{"compound": "gas-phase reaction SiCl3(CH2CH2CH3) + cyclo[OSiH2OSiH2OSiH2OSiH2] → SiCl2(CH2CH2CH3)(OSiH2OSiH2OSiH2OSiH2Cl)", "system": "second reactant: a molecular model of a siloxane ring of four Si; surface modeled: silica", "method": "ωB97X-D3(BJ)", "distance in the product between the formerly bonded Si and Cl atoms [Å]": 6.00, "MBO of the broken Si–Cl bond in the product": 0.00, "r_Si–O (new bond, product geometry) [Å]": 1.63, "Mayer bond order between the newly bonded Si and O atoms in the product": 1.15, "r_Si–Cl (new bond, product geometry) [Å]": 2.05, "Mayer bond order between the newly bonded Si and Cl atoms in the product": 1.16}
{"compound": "tetragonal (P42/nmc) ZrO2 with La on 12.5% of the cation sites and Ta on 12.5% of the cation sites", "system": "stress-free, one quasi-random Zr24La4Ta4O64 cell", "method": "HSE06 on r²SCAN+rVV10 geometries", "remark": "not checked against measurements", "theoretical bandgap (counting any defect levels) [eV]": 5.35}
{"compound": "SiOC(CF3)(CHC(CF3)(O))* dissociation to Si* + hfac* on the (211) facet of rhodium", "system": "hfac: hexafluoroacetylacetonate", "method": "harmonic transition-state theory on rev-vdW-DF2", "remark": "this method missed its lab check on barriers; the barrier may be too low, as DFT didn't follow the whole path", "200 °C forward rate constant, log10(k/s⁻¹)": 0.7, "300 °C forward rate constant, log10(k/s⁻¹)": 2.8, "400 °C forward rate constant, log10(k/s⁻¹)": 4.2, "log10 kb (s⁻¹ per site, unit coverages) at 300 °C": 5.3}
{"compound": "AlF3/α-AlF3(01-12) with one AlF3 unit added", "system": "ligand transfer F* + SiCl(CH3)3 → Cl* + SiF(CH3)3, which hands Cl to the added Al atom (originally bonded to 5 F), surface unit cell of 1.92 nm²", "method": "transition-state theory on r²SCAN+rVV10", "remark": "this method missed its lab check on barriers; the barrier may be largely the molecule's release from another site", "log10 of the rate of passing over the activation barrier in s⁻¹ per available site, gas reactant at 1 Torr, 250 °C": -6.9, "log10 of the rate of passing over the activation barrier in s⁻¹ per available site, gas reactant at 1 Torr, 350 °C": -5.6, "log10 k_ads→TS (s⁻¹) at 150 °C, adsorbed state as reactant": -9.1, "log10 k_ads→TS (s⁻¹) at 250 °C, adsorbed state as reactant": -4.9, "log10 k_ads→TS (s⁻¹) at 350 °C, adsorbed state as reactant": -2.0}